{"compound": "AlOCl", "system": "nanosheet", "method": "r2SCAN", "theoretical direct gap Eg,dir [eV]": 7.065}
{"compound": "Sc5GaN6 (scandium gallium nitride)", "space_group": "C2/m", "method": "PBE0+D3(BJ)-ATM", "theoretical direct gap Eg,dir [eV]": 2.547}